Cd2HgZnTe4 (P-4m2) by GGA-PBEsol -> bulk modulus 43 GPa
AlSc₃Si₂ (#71) by GGA-PBEsol -> bulk modulus 98 GPa
CsRbPb2Cl6 (Pmn21) by r²SCAN -> bulk modulus 18 GPa
Ba4PBr5 (Immm) by PET-OMat-S (machine-learned potential) -> bulk modulus 17 GPa